amorphous indium-gallium oxide (1:1 In:Ga), O atom (bonded to 2 In and 1 Ga; 3.95 Å from the defect) at an O vacancy holding one H (charge -1; as H on metal; the missing O was bonded to 1 In and 2 Ga; nearest metals Ga at 2.0 Å, Ga at 2.2 Å, In at 2.3 Å, In at 2.8 Å and In at 3.5 Å) by LAK on r2SCAN geometries (remark: such values missed their lab check; a learned potential made the glass; metals trap two of the electrons, and in HSE06 such forms are almost never as stable as charge +1; includes a lasting rearrangement of the glass) -> quadrupole coupling C_Q of ¹⁷O 4.77 MHz
H-Si(100) surface (2×1, 1 H on each dimer atom), etch step (*Si)2(*SiH)Si• + CF4(g) → (*Si)2(*SiH)SiF + CF3(g) (the dangling bond taking F from CF4), 1.18 nm² supercell by r2SCAN+rVV10 (remark: not checked against measurements) -> adsorption energy before reaction (negative if bound) -0.18 eV, reaction energy (from the separated reactants to the separated products) -0.30 eV, reaction energy (from the separated reactants to the adsorbed products, before desorption) -0.44 eV, desorption energy of the gaseous product 0.14 eV
amorphous In-Ga-Zn oxide (In:Ga:Zn = 1:4:1), Ga atom (bonded to 5 O at 1.88 to 2.06 Å), defect-free, quenched sample 3 by HSE06 on r2SCAN geometries (remark: such values missed their lab check; a learned potential made the glass) -> quadrupole coupling C_Q of ⁷¹Ga -19.3 MHz
O vacancy near the SiO2 interface on the polar faces of 4H-SiC (model 3), depth 4.4 Å in a-SiO2 from interface 2 with the C face (000-1) of 4H-SiC, site with 2 Si neighbours by r2SCAN (remark: one site in one model; the same calculation in HSE06 missed its lab check) -> effective correlation energy U (charge +1) -1.87 eV
AlAs8Ga7 (F-43m), Sr_Al, chemically ordered alloy by DD-RSH-CAM (remark: this charge state isn't settled) -> distance from the Sr atom to its nearest neighbour, As (charge +1) 2.82 Å, displacement of the Sr atom from the lattice site (charge +1) 1.07 Å
aqueous conversion of [Ce(HO2)(O2)(H2O)5]⁺ (roughly capped square antiprismatic, singlet, ligand bound by 3 O and 1 OH, protonated at coordinated O) to [Ce(HO2)(O2)(H2O)4]⁺ (dodecahedral, singlet, ligand bound by 3 O and 1 OH, protonated at coordinated O), balanced by liquid water; ligand, in any protonation state: peroxide by PBE0-D3(BJ)/SMD//B3LYP-D4 with no outer waters (remark: not checked against measurements) -> standard Gibbs energy change at 25 °C -8.4 kJ/mol
gaseous TiCpBr, name: bromo(cyclopentadienyl)titanium by binary-encounter-Bethe (BEB) theory on G0W0 levels//ωB97X-D3(BJ) (remark: not checked against measurements) -> peak total electron-impact ionization cross section 20.3 Å², electron energy at the peak of the ionization cross section 68 eV
amorphous In-Ga-Zn oxide (In:Ga:Zn = 2:1:1), O atom (bonded to 2 In, 1 Ga and 1 Zn; 2.79 Å from the defect) at interstitial H (charge -1; as H on metal; nearest metals Ga at 1.6 Å, In at 2.6 Å, Ga at 2.7 Å, Zn at 2.7 Å and Ga at 2.8 Å) by LAK on r2SCAN geometries (remark: such values missed their lab check; a learned potential made the glass; usually not the lowest form at this charge) -> quadrupole coupling C_Q of ¹⁷O -1.98 MHz
HCO on Mo(110) with 3.6 preadsorbed PF3 per nm², 1.12 nm² surface supercell by rev-vdW-DF2 (remark: this method missed its lab check on clean surfaces) -> formation energy (against CH4(g), H2O(g) and H2(g)) 0.17 eV, change in adsorption energy from the clean surface (positive if weaker) -0.02 eV
monoclinic HfO2 (P21/c), C on O's site next to W on Hf's site, charge -2, spin 1, on the O site with 4 Hf at a mean 2.20 Å, about C1 symmetry, nucleus: Hf with 7 O at 2.02 to 2.31 Å, 3.29 Å from the atom with the most spin by r2SCAN on HSE06 geometries -> net spin on the atom (in its Voronoi cell) 0.003 electrons
layered hexagonal ZnS alloyed with Ca (4.17% of the cation sublattice), flat layers imposed, stress-free, Zn46Ca2S48 SQS supercell, one configuration by PBEsol (remark: not checked against measurements) -> energy relative to the wurtzite phase 310.0 meV per formula unit
hydroxylated α-Al2O3(0001) (15.3 bridging OH/nm²), Cl atom (bonded to W; accepting 2 H bonds from O; one of 3 alike) of intact adsorbed WOCl4, surface concentration Γ = 0.73 nm⁻² by HSE06 ΔSCF on r2SCAN+rVV10 geometries (remark: not checked against measurements; a bond of the surface opens; less sure, as electrons probably drifted into a level that the hole pulls down) -> core-level Cl 2p3/2 binding-energy shift (relative to Cl bonded to W in gaseous WOCl4) -2.60 eV